Calculated properties

## tetragonal GaTlP2 in I-42d, bands: hse06, direction: fastest, kelvin: 300, field: 20, length: 50, mass: 0.1
ensemble Monte Carlo (on r2SCAN's valleys corrected by HSE06, with an input set by hand) results
remark: with an input chosen by hand
average electron velocity over the first 50 nm at 20 kV/cm: 1.77 10⁷ cm/s
μe along the field (Monte Carlo): 2800 cm²/(V s)